Within ωB97M-V/SMD//B3LYP-D4, the second intermediate (IM2) in Si-N bond cleavage by HF(aq) in silicon nitride modeled as the cluster Si(NH₂)₃-N(SiH₃)₂ (3 further explicit waters, etchant at 1 mol/L, associative path; at this point: adduct) is found to have a bond order (Wiberg) of the Si–N linkage to the departing fragment of 0.68, a net atomic charge of the silicon centre from intrinsic atomic orbitals of 1.78 e, an IAO charge on the leaving N of -1.34 e and a WBI of the newly formed Si–F bond of 0.57.
the fifth transition state in the aqueous cleavage of the Si-N bond of Si(NH2)3-NHSi(CH3)3 (a cluster model of SiCN) by H3PO4 (3 further explicit waters, etchant at 1 mol/L, associative path; at this point: H transfer) was studied in ωB97M-V/SMD//B3LYP-D4, where its bond order (Wiberg) of the Si–N linkage to the departing fragment equals 0.83, its net atomic charge of the silicon centre from intrinsic atomic orbitals equals 1.75 e and its IAO charge on the leaving N equals -1.17 e.
the first intermediate in the aqueous cleavage of the Si-N bond of Si(NH2)2F-NHSiH3 (a cluster model of silicon nitride) by HF (1 further explicit water, etchant at 1 mol/L, associative path; at this point: adduct) was studied in ωB97M-V/SMD//B3LYP-D4, where its bond order (Wiberg) of the Si–N linkage to the departing fragment equals 0.77, its net atomic charge of the silicon centre from intrinsic atomic orbitals equals 1.87 e and its IAO charge on the leaving N equals -1.19 e.
the fifth transition state in the aqueous cleavage of the Si-N bond of Si(NH2)2F-NHSiH3 (a cluster model of silicon nitride) by water (helped by H2SO4) (3 further explicit waters, etchant at 1 mol/L, its parts already together, associative path; at this point: 2 H transfers) was studied in ωB97M-V/SMD//B3LYP-D4, where its bond order (Wiberg) of the Si–N linkage to the departing fragment equals 0.59, its net atomic charge of the silicon centre from intrinsic atomic orbitals equals 1.78 e and its IAO charge on the leaving N equals -1.14 e.
the first transition state for Si-N bond cleavage in the silicon nitride cluster model SiF₃-NHSi(OH)₃ by HF in water (3 further explicit waters, etchant at 1 mol/L, associative path; at this point: Si-F forms and H transfer) was studied in ωB97M-V/SMD//B3LYP-D4, where its bond order (Wiberg) of the Si–N linkage to the departing fragment equals 0.82, its net atomic charge of the silicon centre from intrinsic atomic orbitals equals 2.04 e, its IAO charge on the leaving N equals -1.23 e and its Wiberg index of the developing Si···F bond equals 0.16.
Within ωB97M-V/SMD//B3LYP-D4, the second transition state in the aqueous cleavage of the Si-N bond of Si(NHSiH3)(NH2)2-NH2 (a cluster model of silicon nitride) by HF with H3O⁺ (3 further explicit waters, etchant at 1 mol/L, its parts already together, associative path; at this point: 2 H transfers) is found to have a bond order (Wiberg) of the Si–N linkage to the departing fragment of 0.87, a net atomic charge of the silicon centre from intrinsic atomic orbitals of 1.73 e and an IAO charge on the leaving N of -1.02 e.
Within ωB97M-V/SMD//B3LYP-D4, the first transition state in the aqueous cleavage of the Si-N bond of Si(OPO(OH)2)(OH)2-NHSiH3 (a cluster model of nitride in phosphoric acid) by OH⁻ (3 further explicit waters, etchant at 1 mol/L, associative path; at this point: Si-O forms and H transfer) is found to have a bond order (Wiberg) of the Si–N linkage to the departing fragment of 0.51, a net atomic charge of the silicon centre from intrinsic atomic orbitals of 1.88 e, an IAO charge on the leaving N of -0.95 e and a Wiberg index of the developing Si···O bond of 0.20.
the second transition state in the aqueous cleavage of the Si-N bond of Si(OH)3-NHSiH3 (a cluster model of silicon nitride) by water (3 further explicit waters, in pure water, associative path; at this point: Si-N breaks) was studied in ωB97M-V/SMD//B3LYP-D4, where its bond order (Wiberg) of the Si–N linkage to the departing fragment equals 0.19, its net atomic charge of the silicon centre from intrinsic atomic orbitals equals 1.90 e and its IAO charge on the leaving N equals -0.97 e.
Within ωB97M-V/SMD//B3LYP-D4, the first transition state for Si-N bond cleavage in the silicon nitride cluster model Si(OH)F₂-NHSiH₃ by HF in water (3 further explicit waters, etchant at 1 mol/L, associative path; at this point: Si-F forms and 2 H transfers) is found to have a bond order (Wiberg) of the Si–N linkage to the departing fragment of 0.79, a net atomic charge of the silicon centre from intrinsic atomic orbitals of 1.99 e, an IAO charge on the leaving N of -1.20 e and a Wiberg index of the developing Si···F bond of 0.12.
Within ωB97M-V/SMD//B3LYP-D4, transition state 2 of the aqueous Si(OH)₃-NHSiF₃ + HF reaction (Si-N cleavage, silicon nitride cluster model) (3 further explicit waters, etchant at 1 mol/L, associative path; at this point: H transfer) is found to have a bond order (Wiberg) of the Si–N linkage to the departing fragment of 0.47, a net atomic charge of the silicon centre from intrinsic atomic orbitals of 1.89 e and an IAO charge on the leaving N of -1.13 e.
the third transition state in the aqueous cleavage of the Si-N bond of Si(NH2)2(OH)-NHSiH3 (a cluster model of silicon nitride) by water (helped by F⁻) (3 further explicit waters, etchant at 1 mol/L, associative path; at this point: H transfer) was studied in ωB97M-V/SMD//B3LYP-D4, where its bond order (Wiberg) of the Si–N linkage to the departing fragment equals 0.51, its net atomic charge of the silicon centre from intrinsic atomic orbitals equals 1.77 e and its IAO charge on the leaving N equals -1.04 e.
Within ωB97M-V/SMD//B3LYP-D4, the first activated complex in the rupture of the Si–N linkage of Si(OH)₃-N(SiH₃)₂ (cluster representing silicon nitride) by H2O with the participation of H₂SO₄ in the aqueous phase (3 further explicit waters, etchant at 1 mol/L, its parts already together, associative path; at this point: Si-O forms) is found to have a bond order (Wiberg) of the Si–N linkage to the departing fragment of 0.51, a net atomic charge of the silicon centre from intrinsic atomic orbitals of 1.86 e, an IAO charge on the leaving N of -1.11 e and a Wiberg index of the developing Si···O bond of 0.18.
the second activated complex in the rupture of the Si–N bond of Si(OH)₃–NHSiH₃ (a cluster mimicking silicon nitride) by HF₂⁻ in aqueous medium (3 further explicit waters, etchant at 1 mol/L, associative path; at this point: 2 H transfers) was studied in ωB97M-V/SMD//B3LYP-D4, where its bond order (Wiberg) of the Si–N linkage to the departing fragment equals 0.58, its net atomic charge of the silicon centre from intrinsic atomic orbitals equals 1.87 e and its IAO charge on the leaving N equals -1.09 e.
the second intermediate (IM2) in Si-N bond cleavage by H₃PO₄(aq) in silicon nitride modeled as the cluster Si(NHSiH₃)₃-NH₂ (3 further explicit waters, etchant at 1 mol/L, associative path; at this point: adduct) was studied in ωB97M-V/SMD//B3LYP-D4, where its bond order (Wiberg) of the Si–N linkage to the departing fragment equals 0.41, its net atomic charge of the silicon centre from intrinsic atomic orbitals equals 1.72 e, its IAO charge on the leaving N equals -0.77 e and its WBI of the newly formed Si–O bond equals 0.54.
the third intermediate in the aqueous cleavage of the Si-N bond of SiCl(OH)2-NHSiH3 (a cluster model of nitride with leftover Cl) by water (3 further explicit waters, in pure water, associative path; at this point: adduct) was studied in ωB97M-V/SMD//B3LYP-D4, where its bond order (Wiberg) of the Si–N linkage to the departing fragment equals 0.48, its net atomic charge of the silicon centre from intrinsic atomic orbitals equals 1.77 e and its IAO charge on the leaving N equals -0.95 e.
Within ωB97M-V/SMD//B3LYP-D4, the second transition state in the aqueous cleavage of the Si-N bond of Si(NH2)3-NH2 (a cluster model of silicon nitride) by HF with HCl (3 further explicit waters, etchant at 1 mol/L, its parts already together, associative path; at this point: Si-N breaks) is found to have a bond order (Wiberg) of the Si–N linkage to the departing fragment of 0.06, a net atomic charge of the silicon centre from intrinsic atomic orbitals of 1.89 e and an IAO charge on the leaving N of -0.87 e.
Within ωB97M-V/SMD//B3LYP-D4, the second TS of H₂SO₄-promoted hydrolytic Si–N bond scission in aqueous Si(OH)₃-NH₂ (a molecular model of silicon nitride) (3 further explicit waters, etchant at 1 mol/L, its parts already together, associative path; at this point: H transfer) is found to have a bond order (Wiberg) of the Si–N linkage to the departing fragment of 0.44, a net atomic charge of the silicon centre from intrinsic atomic orbitals of 1.88 e and an IAO charge on the leaving N of -0.77 e.
the first intermediate in the aqueous cleavage of the Si-N bond of Si(NH2)2-NH in the ring Si(NH2)2NH(SiH2NH)2 (a cluster model of silicon nitride) by water (helped by H3PO4) (3 further explicit waters, etchant at 1 mol/L, associative path; at this point: adduct) was studied in ωB97M-V/SMD//B3LYP-D4, where its bond order (Wiberg) of the Si–N linkage to the departing fragment equals 0.78, its net atomic charge of the silicon centre from intrinsic atomic orbitals equals 1.72 e, its IAO charge on the leaving N equals -1.19 e and its WBI of the newly formed Si–O bond equals 0.34.
Within ωB97M-V/SMD//B3LYP-D4, intermediate 2 of the Si(OH)₃-NHCH₃ + OH⁻ reaction in water (Si–N scission, cluster model of SiCN) (3 further explicit waters, etchant at 1 mol/L, associative path; at this point: adduct) is found to have a bond order (Wiberg) of the Si–N linkage to the departing fragment of 0.37, a net atomic charge of the silicon centre from intrinsic atomic orbitals of 1.84 e and an IAO charge on the leaving N of -0.61 e.
Within ωB97M-V/SMD//B3LYP-D4, the sixth transition state in the aqueous cleavage of the Si-N bond of Si(NH2)2F-NHSiH3 (a cluster model of silicon nitride) by water (helped by H2PO4⁻) (3 further explicit waters, etchant at 1 mol/L, associative path; at this point: H transfer) is found to have a bond order (Wiberg) of the Si–N linkage to the departing fragment of 0.67, a net atomic charge of the silicon centre from intrinsic atomic orbitals of 1.79 e and an IAO charge on the leaving N of -1.19 e.
the second activated complex in the rupture of the Si–N bond of SiH(OH)₂–NHSiH₃ (a cluster mimicking silicon nitride) by OH⁻ in aqueous medium (3 further explicit waters, etchant at 1 mol/L, associative path; at this point: H transfer) was studied in ωB97M-V/SMD//B3LYP-D4, where its bond order (Wiberg) of the Si–N linkage to the departing fragment equals 0.48, its net atomic charge of the silicon centre from intrinsic atomic orbitals equals 1.58 e and its IAO charge on the leaving N equals -1.05 e.
Within ωB97M-V/SMD//B3LYP-D4, the third transition state in the aqueous cleavage of the Si-N bond of SiF2-NH in the ring SiF2NH(SiH2NH)2 (a cluster model of silicon nitride) by HF2⁻ (3 further explicit waters, etchant at 1 mol/L, associative path; at this point: Si-N breaks and H transfer) is found to have a bond order (Wiberg) of the Si–N linkage to the departing fragment of 0.14, a net atomic charge of the silicon centre from intrinsic atomic orbitals of 1.93 e and an IAO charge on the leaving N of -0.99 e.
Within ωB97M-V/SMD//B3LYP-D4, the second transition state in the aqueous cleavage of the Si-N bond of SiF3-NHSiH3 (a cluster model of silicon nitride) by water (helped by NH4⁺) (3 further explicit waters, etchant at 1 mol/L, associative path; at this point: H transfer) is found to have a bond order (Wiberg) of the Si–N linkage to the departing fragment of 0.74, a net atomic charge of the silicon centre from intrinsic atomic orbitals of 1.97 e and an IAO charge on the leaving N of -1.18 e.
Within ωB97M-V/SMD//B3LYP-D4, the sixth transition state in the aqueous cleavage of the Si-N bond of Si(NH2)F2-NH2 (a cluster model of silicon nitride) by H3PO4 (3 further explicit waters, etchant at 1 mol/L, associative path; at this point: Si-N breaks) is found to have a bond order (Wiberg) of the Si–N linkage to the departing fragment of 0.06, a net atomic charge of the silicon centre from intrinsic atomic orbitals of 1.95 e and an IAO charge on the leaving N of -0.86 e.